Computed values

PET-OMAD-S (machine-learned potential) run on VTa4C5 in R-3m finished: ΔHf = -0.64 eV atom⁻¹
DFT-PBE run on GaInSeTe in Amm2 finished: N(E) within ~0.4 eV of EF = 0.072 states/eV per atom, energy relative to the Fmmm ordering = -1.939 meV per atom